First-principles data

Al4In4SbAs7 (R3m, rhombohedral) by HSE06 hybrid DFT => computed Eg (direct) 0.256 eV
Zn4SSeTe2 (P-42m, tetragonal) by HLE17 => computed Eg (direct) 1.826 eV
Bi2LaLi2Na (P-3m1, trigonal) by sX-LDA (remark: doubtful: the gap is so narrow that the bands may be crossed or inverted) => computed Eg (direct) 0.909 eV
Al5GaAs5Sb (P3m1, trigonal) by HISS => computed Eg (direct) 1.275 eV